Simulation summary

ωB97X-D3(BJ) gives the gas-phase ligand exchange SnCl2 + Al(N(CH3)2)3 → Sn(N(CH3)2)Cl + Al(N(CH3)2)2Cl a bond length r(Sn–Cl) (reactant 1, reacting bond) of 2.35 angstrom, a Mayer bond order in reactant 1 of the Sn–Cl bond involved in the reaction of 1.01, a q(Sn) (Hirshfeld, reactant 1) of 0.49 e, a second reactant's reacting Al–N bond length of 1.78 angstrom, a second-reactant Mayer bond order for the Al–N bond that undergoes reaction of 1.11 and a q<sub>Hirshfeld</sub>(Al) in reactant 2 of 0.58 e. TASK predicts that an As vacancy near the Al<sub>2</sub>O<sub>3</sub>/In<sub>0.5</sub>Ga<sub>0.5</sub>As(001) interface with As termination (d = 3.8 Å from interface 1 on the In<sub>0.5</sub>Ga<sub>0.5</sub>As side, upper In<sub>0.5</sub>Ga<sub>0.5</sub>As (001) face with As termination contacting Al<sub>2</sub>O<sub>3</sub>, 2×Ga + 2×In coordination) (remark: one site in one model; includes a wider rearrangement of the stack; not converged with the cell's size; the same calculation in HSE06 missed its lab check) has a Hubbard U of the defect level, U_eff, with q = 0 as the middle charge state of -0.04 eV and a Hubbard U of the defect level, U_eff, with q = -1 as the middle charge state of 0.08 eV. r2SCAN+rVV10 gives the reaction Y-O + H2 → Y-H + H-O of one molecule with one Y-O bond in amorphous Y2O3 (at one 2.29 Å bond picked for a low transition state, with the attacked Y bonded to 6 O, and the leaving O to 3 Y at angles of 104° and 151° to the bond) (remark: this method missed its lab check on reaction energies; a learned potential made the glass; other bonds change too; the search is unsure in glasses with a metal; the attacked bond doesn't fully break) a reaction Gibbs energy at 25 °C and 1 bar partial pressure of each gas of 0.47 eV, a reaction Gibbs energy at 400 °C and 1 bar partial pressure of each gas of 0.97 eV and a reaction Gibbs energy at 900 °C and 1 bar partial pressure of each gas of 1.64 eV. HSE06 predicts that the Zr–Sc complex (ZrAl–ScAl) in wurtzite aluminium nitride in P6<sub>3</sub>mc, #186 (ground-state configuration in each charge state) (remark: its two charges lie on unlike sites or axes; not checked against measurements) has a (-/0) acceptor level above the valence band of 4.78 eV, a pressure coefficient of the (0/-1) transition level relative to the valence band maximum of 1 meV/GPa and a pressure coefficient of the energy separation from the (0/-1) level up to the CBM of 42 meV/GPa. LAK on r2SCAN geometries predicts that BAs (F-43m) with Te on 6.25% of the As sites (2.3×10²¹ cm⁻³) (periodic array of neutral dopants, at the undoped r2SCAN lattice, no spin-orbit coupling) (remark: the same calculation in HSE06 missed its lab check) has a theoretical ΔE<sub>g</sub> (undoped host, same electron density, jellium background) of -0.019 eV, an electron effective mass from the plasma frequency (undoped host in jellium, same n) of 0.419 m0 and a bare plasma frequency ω<sub>p</sub> of the dopant-free host with equally many electrons in jellium of 2.74 eV. r²SCAN predicts that an In atom (bonded to 5 O and 1 H; to 5 O without the defect; 2.00 Å from the defect) at an O vacancy holding two H (charge 0; as two H on metals; the missing O was bonded to 1 In, 1 Ga and 1 Zn; nearest metals Ga at 1.7 Å, Zn at 2.1 Å, In at 2.2 Å, Zn at 3.4 Å and Ga at 3.5 Å) in amorphous In-Ga-Zn oxide (In:Ga:Zn = 2:1:2) (remark: not checked against measurements; a learned potential made the glass; with the core hole its sign may differ) has an In 1s BE shift (initial state only) vs. mean In BE of the defect-free film of 0.36 eV and an In 1s binding energy shift without final-state effects, relative to the same atom in the absence of the defect of -0.07 eV. PBE0-D3(BJ)//ωB97X-D3(BJ) gives the homogeneous gas reaction SiCl(CH<sub>3</sub>)<sub>3</sub> + SiF<sub>2</sub> → CH<sub>3</sub>Si(CH<sub>3</sub>)<sub>2</sub>SiClF<sub>2</sub> (bond insertion) (remark: the same calculation in ωB97M-V missed its lab check on activation energies) a ΔH‡(298 K) relative to separated reactants on the singlet surface of 47.0 kJ mol⁻¹. B3LYP-D4/C-PCM predicts that the first transition state of HF<sub>2</sub>⁻-induced aqueous scission of the Si-Si bond in SiH<sub>2</sub>(SiH<sub>3</sub>)-SiH<sub>3</sub>, a silicon cluster model (no further explicit waters, etchant at 1 mol/L, associative path; at this point: Si-F forms) has an internuclear distance of the scissile Si–Si bond to the leaving group of 2.515 angstrom, an unsigned wavenumber of the imaginary mode of 334 cm^-1, an internuclear distance of the nascent Si–F bond of 1.785 angstrom and an angle between the forming bond and the leaving-group bond of 176 degrees. r2SCAN+rVV10 predicts that polar orthorhombic (Pca21) HfO2 with Y on 6.25% of the cation sites and compensating vacancies on 1.56% of the O sites (clamped to the polar phase's (111) plane at +1% biaxial strain, in its own lowest orientation, one quasi-random Hf30Y2O63 cell) has a volume per cation site of 33.88 Å³ and an average in-plane stress (positive = tensile, negative = compressive) of 3.8 GPa. r2SCAN+rVV10 predicts that the etch step SF4(g) → 3 F (each on 1 Si) + SF (on 1 N), with the surface's Si-N parted, and Si-N and Si-N formed (SF4 breaking its S-F bond) on bare β-Si<sub>3</sub>N<sub>4</sub>(0001) slab (simulation cell of 1.50 nm²) (remark: not checked against measurements; the surface is metastable, as it has a lower form) has a reaction energy ΔE<sub>r</sub> (product relative to isolated reactants) of -8.43 eV. CCSD(T)//ωB97X-D3(BJ) gives the electron-impact fragmentation of TaCl<sub>3</sub>Br<sub>2</sub> gas into the cation TaCl<sub>2</sub>Br<sub>2</sub>⁺ and the atomic anion Cl⁻ (remark: not checked against measurements) a minimum energy thermochemically required for the reaction at 0 K of 7.03 eV. PBEsol predicts that the open step along [11-2] on the (111) surface of Pt (platinum) in Fm-3m, #225 (vicinal (243), 8.3 Å terraces, step height 1 ML, no reconstruction, Pt site with CN = 11 for r<sub>cut</sub> = 3.32 Å) has an outward relaxation perpendicular to the vicinal surface relative to the bulk-terminated position of 0.10 angstrom, a mean bond-length relaxation (d − d<sub>bulk</sub>)/d<sub>bulk</sub> of 0.4 % and a centroid of the occupied d-projected DOS with respect to E<sub>F</sub> of -3.11 eV. LAK on r2SCAN geometries gives a Zn atom (bonded to 4 O; 3.46 Å from the defect) at interstitial H (charge -1; as a hydroxyl; nearest metals Ga at 2.4 Å, Zn at 2.7 Å, Ga at 2.7 Å, Ga at 3.0 Å and Zn at 3.1 Å) in amorphous gallium zinc oxide with an atomic Ga:Zn ratio of 2:1 (remark: such values missed their lab check; a learned potential made the glass; metals trap two of the electrons) a ⁶⁷Zn NQCC (C_Q) of 24.3 MHz. HSE06 on r2SCAN geometries gives interstitial Zr in amorphous HfO<sub>2</sub> (defect charge +1, E<sub>F</sub> at mid-gap, mean over cells (lowest-energy site in each)) (remark: not checked against measurements; a learned potential made the glass; charge or spin leaves the guest in some cells) a solution energy referenced to the isolated Zr atom of -6.25 eV. CCSD(T)//ωB97X-D3(BJ) gives the gas-phase ion-pair formation e⁻ + SiCl3(OtBu) → SiCl2(OtBu)⁺ + Cl⁻ + e⁻ (remark: not checked against measurements) a minimum energy thermochemically required for the reaction at 0 K of 8.21 eV. r2SCAN+rVV10 on r2SCAN geometries predicts that interstitial Ir in amorphous Ta<sub>2</sub>O<sub>5</sub> (charge state 0, averaged over the lowest-energy site in each cell) (remark: not checked against measurements; a learned potential made the glass) has an E<sub>sol</sub> (ref. bulk Ir) of 3.37 eV and a solution energy referenced to the isolated Ir atom of -4.21 eV. r²SCAN gives the Li–B complex (LiMg–BMg) in MgO (magnesium monoxide) in Fm-3m, #225 (charge 0, Cs symmetry, local vibrational mode: the 3rd highest of 4, mostly of atoms other than the defect's B and Li) a mode kinetic energy fraction on O at 1.43 Å from the defect's B of 0.35, a fractional contribution to the mode's kinetic energy from the larger contributor of 2 oxygen atoms 1.40 Å from the defect's boron of 0.29, a fractional contribution to the mode's kinetic energy from the smaller contributor of 2 oxygen atoms 1.40 Å from the defect's boron of 0.29 and a proportion of the vibrational mode's kinetic energy localised on the boron of the defect of 0.04. transition-state theory with Eckart tunneling on r2SCAN-D4//ωB97X-D3(BJ) gives the gas-phase proton-transfer reaction Mo(OH)<sub>3</sub>Cl<sub>2</sub> + H<sub>2</sub>O → Mo(OH)<sub>4</sub>Cl + HCl (remark: the same calculation in ωB97M-V missed its lab check on rates) a log10 k at 100 °C (high-pressure limit, k in cm³ molecule⁻¹ s⁻¹) of -14.8, a log10 k at 200 °C (high-pressure limit, k in cm³ molecule⁻¹ s⁻¹) of -14.6, a log10 k at 300 °C (high-pressure limit, k in cm³ molecule⁻¹ s⁻¹) of -14.5 and a log10 k at 400 °C (high-pressure limit, k in cm³ molecule⁻¹ s⁻¹) of -14.3. PBEsol ΔSCF on r2SCAN+rVV10 geometries predicts that a Cl atom (bonded to Ta; Cl-Ta 2.43 Å) of intact adsorbed TaCl5 on bare Al(111) surface (coverage = 0.91/nm2) (remark: its lab check passed, but had no case like this) has a Cl 2p3/2 binding energy (referenced to the Fermi level, calibrated to one measured line) of 198.28 eV. RPBE//rev-vdW-DF2 gives the reaction Ru(PhEt)(chd)* → Ru(chd)* + PhEt* on Ru(0001) precovered with 7.5 O per nm² (1.59 nm² cell, PhEt: ethylbenzene, chd: 1,3-cyclohexadiene) (remark: the reactant is unbound in this method, so this means little) an activation energy (E<sub>a</sub>) relative to the adsorbed reactant state of 0.39 eV. r²SCAN gives an N vacancy with added H near the SiO<sub>2</sub>/GaN(1-100) interface (z = 0.5 Å into GaN, with z = 0 at interface 1) (remark: one site in one model; the passivant doesn't stay bonded at the defect; includes a wider rearrangement of the stack; its depth differs with its charge; the same calculation in HSE06 missed its lab check) an ε(+4/+2) − E<sub>VBM</sub>, GaN of 0.33 eV. DD-RSH-CAM gives a Pb-for-Si substitution (PbSi) in hafnon (hafnium(IV) silicate) (remark: spin-orbit coupling matters here, and is left out; the carriers may be the host's own; a charge may not be stable) a (3+/4+) transition level above the valence band of 1.47 eV and a (3+/4+) transition level below the conduction band of 7.42 eV. HSE06 predicts that the H–W complex (H<sub>i</sub>–W<sub>Hf</sub>) in ordered Hf<sub>0.5</sub>Zr<sub>0.5</sub>O<sub>2</sub> in Pc, #7 (polar orthorhombic phase, Hf and Zr in alternate (001) planes, charge -1, spin 1, about C1 symmetry, nucleus: W with 1 H at 1.70 Å and 6 O at 2.05 to 2.20 Å, part of the defect and with the most spin) (remark: transition-metal guests' couplings missed their lab check; much of the isotropic part may be the PAW potential's error; the PAW potential made test molecules' isotropic parts too large; the orbital term is left out, and may be large; the isotropic part lacks core polarization; in a test radical the isotropic part was over 25% off the all-electron value) has a tungsten-183 principal hyperfine parameter of least magnitude of -132 MHz, an intermediate-magnitude principal value of A(¹⁸³W) of -166 MHz and a ¹⁸³W hyperfine coupling A<sub>zz</sub> (principal component with the largest absolute value) of -172 MHz. PBEsol on r2SCAN geometries gives tantalum interstitial in methylated silica glass (SiCOH) with two methyls per three silicon atoms (defect charge +2, E<sub>F</sub> at mid-gap, mean over cells (lowest-energy site in each)) (remark: not checked against measurements; the glass is a bond-switching model) an E<sub>sol</sub> (ref. bulk Ta) of 5.58 eV and a solution energy referenced to the isolated Ta atom of -3.35 eV.